Computed values

[PBE+D3(BJ)] trigonal ordered Sn0.5Ge0.5SSe0.75Te0.25 (space group P3m1), 2:2 superlattice: DOS near EF (about ±0.4 eV) = 0.255 states/eV per atom
[PBEsol] orthorhombic NbWGe2Si2 (space group Cmmm): DOS near EF (about ±0.4 eV) = 0.288 states/eV per atom
[PBE] ZrTiCl2F2 (space group P-6m2), 1 + 1 superlattice: DOS near EF (about ±0.4 eV) = 0.722 states/eV per atom, spin polarisation near the Fermi level = 38.78 %, highest spin magnetic moment among all atomic sites = 0.875 μ_B
[AM05] ZrSeTe (space group C2/m): DOS near EF (about ±0.4 eV) = 0.255 states/eV per atom